{"formula": "AgSc5Te8", "sg": "F-43m", "xc": "r2SCAN+rVV10", "shortest Ag–Te distance [Å]": 2.75, "shortest Sc–Te distance [Å]": 2.78}